Q: What does r2SCAN meta-GGA give for NdCuSb2 in P4/nmm?
A: The PDOS(EF) of neodymium 5d orbitals per eV per atom of Nd is 0.27, the PDOS(EF) of copper 3d orbitals per eV per atom of Cu is 0.11, the PDOS(EF) of antimony 5s orbitals per eV per atom of Sb is 0.029 and the PDOS(EF) of antimony 5p orbitals per eV per atom of Sb is 0.38.